Calculated properties

1. Sb4Se5S (P2_1/m): Meep, on r2SCAN+rVV10 with the gap of HSE06 wire-grid extinction ratio at 365 nm 48.4 dB, wire-grid transmittance at 365 nm 60 %
2. SrPd3O4 (Pm-3n): Meep, on r2SCAN wire-grid extinction ratio at 365 nm 14.5 dB, wire-grid transmittance at 365 nm 63 %
3. CdSb2Se2S2 (R-3m): Meep, on r2SCAN+D4 with the gap of HSE06 wire-grid extinction ratio at 365 nm 52.5 dB, wire-grid transmittance at 365 nm 58 %